When Ir9Pt [P-6m2] is calculated with MACE-MPA-0 (machine-learned potential), the lowest zone-centre optic mode frequency (negative when imaginary) is 27.54 1/cm.
We ran PBEsol+DMFT on PtPd [Pmmn, no. 59] and found that its maximum PM-phase persistent d-shell moment is 0.082 Bohr magnetons, its highest instantaneous on-site magnetic moment of the d electrons is 0.757 Bohr magnetons and its quasiparticle mass renormalization is 1.059.
We ran hybrid DFT (HSE06) on Hf<sub>3</sub>Mn<sub>2</sub>Ag [P4/mmm, no. 123] (at a pressure of 15 GPa) and found that its calculated energy gap is 0.00 eV.
We ran EAM (force field) on CoPtPd5 [R3m] and found that its lowest zone-centre optic mode frequency (negative when imaginary) is 38.10 1/cm.
We ran DFT (PBEsol) on IrCo<sub>5</sub>Ag<sub>2</sub> [Amm2, no. 38] and found that its volume per atom is 12.6 Å^3/atom.
We ran MACE-MPA-0 (machine-learned potential) on B2AsN [P-4m2] (remark: doubtful: it relaxed to a cell whose proportions differ from the given one's by over 8%) and found that its Hill-averaged shear modulus G<sub>H</sub> is 141.6 GPa, its Young's modulus (Voigt–Reuss–Hill average) is 356.4 GPa, its elastic stiffness constant C<sub>11</sub> is 359.6 GPa, its elastic stiffness constant C<sub>12</sub> is 142.3 GPa, its elastic stiffness constant C<sub>13</sub> is 194.7 GPa and its elastic stiffness constant C<sub>33</sub> is 477.3 GPa.
When YAlO3 [Pnma] (+1% biaxial strain in the (100) plane) is calculated with DD-PBE0, the calculated min. direct gap is 7.907 eV.
When Mn<sub>4</sub>WIn<sub>3</sub> [P4/mmm, no. 123] is calculated with DFT (PBEsol), the ΔE<sub>f</sub> is 0.20 eV/atom.
We ran PET-OMAD-S (machine-learned potential) on Sr<sub>3</sub>PSb [Pmmn, no. 59] and found that its volume per atom is 33.1 Å^3/atom.
When stannite copper manganese tin sulfide [I-42m, no. 121] is calculated with MACE-MPA-0 (machine-learned potential), the volume per atom is 20.6 Å^3/atom.
When CaIrO3-type manganese metagermanate is calculated with vdW-DF-cx (remark: not the ground state), the calculated energy gap is 0.36 eV.
Measurements on Ar (fcc, Fm-3m) find a band gap of 14.19 eV. We ran HSE06+D3 on bcc argon and found that its calculated min. direct gap is 10.18 eV.
We ran DFT (PBEsol) on Cs<sub>4</sub>Na<sub>4</sub>Tl<sub>4</sub>BiSb<sub>3</sub> [R3m, no. 160] and found that its calculated energy gap is 0.33 eV.
When TaNi [Pm-3m, no. 221] is calculated with MS2, the near-Fermi-level density of states (DOS, window half-width ≈ 0.2 eV) is 1.312 states/eV per atom and the mean Fermi speed is 3.417 10⁵ m/s.
When NiAg2Mn2O6 [R3] is calculated with hybrid DFT (HSE06), the maximum spin magnetic moment on a single atom is 2.998 Bohr magnetons.
We ran DFT (PBEsol) on ordered CaS<sub>0.25</sub>Se<sub>0.75</sub> [R-3m, no. 166] and found that its bulk modulus K is 54 GPa.
We ran DFT (PBEsol) on In3Ag2Co2Sb3 [P3m1] (at 2 GPa) and found that its near-Fermi-level density of states (DOS, window half-width ≈ 0.2 eV) is 0.522 states/eV per atom.
We ran DFT (LDA) on AlGaTe2 [Cm] (-3% biaxial strain in the (001) plane) (remark: doubtful) and found that its average electron effective mass is 0.26 mₑ.
We ran DFT (r2SCAN) on La5Ag4Cd [P4/mmm] and found that its volume per atom is 28.3 Å^3/atom.
We ran vdW-DF-cx on Hf<sub>2</sub>Co<sub>2</sub>Zn [Immm, no. 71] and found that its near-Fermi-level density of states (DOS, window half-width ≈ 0.2 eV) is 0.850 states/eV per atom.
We ran rSCAN on BeZrIrAl [F-43m, no. 216] and found that its volume per atom is 14.9 Å^3/atom.
When Mg<sub>2</sub>RuPdZn [Imm2, no. 44] is calculated with MACE-MPA-0 (machine-learned potential) (remark: doubtful: it relaxed to a cell whose proportions differ from the given one's by over 8%), the ΔE<sub>f</sub> is -0.18 eV/atom.
When Na<sub>3</sub>Ba<sub>2</sub>SrAsSb<sub>2</sub> [Amm2, no. 38] is calculated with hybrid DFT (HSE06), the calculated min. direct gap is 1.420 eV.
We ran r2SCAN+rVV10 on CoNiCl6 [P-31m] (+3% uniaxial strain along [0001]) and found that its spin polarization near the Fermi level is 98.36 % and its maximum spin magnetic moment on a single atom is 1.052 Bohr magnetons.
When SnPb<sub>4</sub>S<sub>2</sub>Te<sub>3</sub> [I4mm, no. 107] (+0.8% (001) biaxial strain) is calculated with DFT (PBEsol), the strain energy is 1.487 meV/atom and the direction-averaged in-plane stress σ<sub>ip</sub> (positive for tension) is 1.001 GPa.
We ran DFT (r2SCAN) on pyrite-type tin dioxide (sheared by +3.38% between the [110] and [001] axes) and found that its strain energy is 4.993 meV/atom and its shear stress τ is 4.129 GPa.
We ran hybrid DFT (HSE06) on CuAg<sub>2</sub>VS<sub>3</sub>Se [Cm, no. 8] and found that its volume per atom is 25.5 Å^3/atom.
When Zr3TiC2Sn2 [P3m1] (+2.4% uniaxial strain along [11-20]) is calculated with optB86b-vdW, the near-Fermi-level density of states (DOS, window half-width ≈ 0.2 eV) is 0.445 states/eV per atom.
When C3H9ClSi [P21/m] (at 1.5 GPa) is calculated with r2SCAN+D3(BJ) (remark: doubtful), the hole conductivity effective mass (directional harmonic mean) is 1.644 mₑ.
We ran DFT (PBEsol) on CmPt<sub>2</sub> [Fd-3m, no. 227] (at a pressure of 3 GPa) (remark: without LO-TO splitting) and found that its highest phonon wavenumber at q = 0 (without LO–TO splitting) is 239 1/cm.
We ran SevenNet-l3i5 (machine-learned potential) on Rh<sub>3</sub>Pd<sub>2</sub> [R-3m, no. 166] and found that its bulk modulus K is 205 GPa.
Experimentally, Zr (Im-3m) has a band gap of 0 eV (β (bcc), metallic, no gap). We ran r2SCAN+SOC on beta-zirconium [Im-3m, no. 229] and found that its calculated energy gap is 0.00 eV.